crystal & system & functional & remark & Ce incorporation energy per Ce (fluorite CeO₂ in, monoclinic HfO₂ out) [eV per Ce] \\
\hline
free-standing Hf₀.₅Zr₀.₅O₂ slab (parent phase: monoclinic P21/c, orientation: (001), cation layers: 6) & Hf and Zr in alternate planes, 2×1 cell, bare, doped with 1 Ce for Hf per 53 Å² cell, dopants in the middle layers & PBEsol on r²SCAN+rVV10 geometries & not checked against measurements & 0.660 \\